Computed values

According to DFT (r2SCAN), NaBa2IO6 in Fm-3m has a reaction energy for O2 evolution of 3.17 eV per molecule and a mass loss as O2 in the first decomposition step of 12.3 %.
At the vdW-DF3-opt2 level, PtRaO3 in P6_3mc shows a reaction energy for O2 evolution of 2.89 eV per molecule.
According to DFT (r2SCAN), BiLuBa2O6 in C2/m has a reaction energy for O2 evolution of 4.02 eV per molecule and a mass loss as O2 in the first decomposition step of 2.1 %.
At the DFT (r2SCAN) level, RhRaO3 in P6_3/mmc shows a reaction energy for O2 evolution of 3.51 eV per molecule and a mass loss as O2 in the first decomposition step of 2.1 %.